Simulation summary

Compound, Symmetry, System, Theory, Remark, σ_true (compression positive) at compressive strain ε = 6% [GPa], σ_true (compression positive) at compressive strain ε = 7% [GPa], σ_true (compression positive) at compressive strain ε = 7.5% [GPa], σ_true (compression positive) at compressive strain ε = 8% [GPa]
cubic PtAl2, Fm-3m, "fluorite structure, uniaxial compression along [110], other stress components relaxed", r2SCAN meta-GGA, past the first instability in r2SCAN, 3.96, 4.06, 3.96, 3.78